Computed values

Formula; Space group; System; Theory; Remark; Substitution energy E_sub [eV]
V3GaC; Cmcm; B substituting for C, 1 in 6; r2SCAN meta-GGA; -; 0.93
Cr (chromium); Pm-3n; substitutional scandium dopant (Sc_Cr) (12-fold site), 1 in 32; r2SCAN meta-GGA; -; 2.55
PbSnSe2; R-3m; substitutional bromine on the selenium site (Br_Se) (next to 6 Pb), 1 in 16; r2SCAN meta-GGA; -; 0.14
AsTe2; C2/m; substitutional bromine on the tellurium site (Br_Te) (3-fold site), 1 in 24; DFT-LDA; -; -0.88
Cu2CdSnS2Se2; Fmm2; Cl substituting for Se, 1 in 8; r2SCAN meta-GGA; -; 0.14
Ag1 B1 C4 N4; #215; substitutional copper on the boron site, 1/4 substitution; r2SCAN+D3(BJ)-ATM; doubtful: it includes the strain energy of another functional's geometry; 3.83
LaScNiS3; P21/m; Cl substituting for S (4-fold site), 1 in 12; mBEEF; doubtful: it includes the strain energy of another functional's geometry; 0.45
Mg2Rh5GaB2; P4/mbm; Al substituting for B, 1 in 8; PET-MAD-S 1.6 (machine-learned potential); -; 0.88
β-MoGe2; I4/mmm; Si substituting for Ge, 1 in 18; r2SCAN+D3(BJ); -; -0.45
Bi2Sb4Te9; P3m1; Pb substituting for Sb (site 2 of 4), 1 in 12; r2SCAN meta-GGA; doubtful: it includes the strain energy of another functional's geometry; -0.36
Y2Pt3PdGa4; C222; substitutional germanium on the gallium site (Ge_Ga) (site 2 of 3), 1 in 12; PET-OMAD-S (machine-learned potential); -; 0.12
Zr10IrSb5; C2; substitutional tantalum on the zirconium site (Ta_Zr) (site 4 of 6), 1 in 20; r2SCAN+SOC; doubtful: it includes the strain energy of another functional's geometry; 1.35
6H-silicon carbide; P63mc; substitutional lithium on the silicon site (Li_Si) (site 1 of 3), 1 in 24; DFT (PBEsol); doubtful; 5.34
6R-TaS2; R3m; Ce substituting for Ta (site 2 of 2), 1 in 8; rVV10; -; -0.02
SnGe4Se2Te3; R3m; substitutional antimony on the selenium site (Sb_Se) (site 1 of 2), 1 in 8; PET-MAD-S 1.6 (machine-learned potential); -; 0.79
Ca2Zn2In; P4/mbm; Sn substituting for In, 1 in 6; HSE06 hybrid DFT; doubtful: it includes the strain energy of another functional's geometry; -0.24
La2RhSe; R-3m; substitutional sulfur on the selenium site (S_Se), 1 in 7; PET-MAD-S 1.6 (machine-learned potential); -; -0.29
MgLa2Pt3Sn4; C222; substitutional bismuth on the tin site (Bi_Sn) (site 3 of 3), 1 in 12; DFT (PBEsol); -; 0.33
Ni3V2O8; Cmce; Zn substituting for V, 1 in 4; vdW-DF-cx; doubtful: it includes the strain energy of another functional's geometry; 5.37
sodalite-type tetracalcium trialuminate; -; substitutional carbon on the aluminum site (C_Al), 1 in 12; r2SCAN meta-GGA; -; 7.93
Ca8BiSb5; I-4; substitutional aluminum on the antimony site (Al_Sb) (site 1 of 2), 1 in 10; AM05; -; 2.10
Cu4In; C2/c; substitutional tin on the indium site (Sn_In), 1 in 6; r2SCAN+D3(BJ)-ATM; doubtful: it includes the strain energy of another functional's geometry; 0.13
Nb3Cr3C; Fd-3m; W substituting for Cr (6-fold site), 1 in 12; optB88-vdW; doubtful: it includes the strain energy of another functional's geometry; 0.00
Cd2Zn4S5Se; Pm; substitutional gallium on the cadmium site (Ga_Cd) (next to 3 S and 1 Se), 1 in 4; r2SCAN meta-GGA; -; 1.29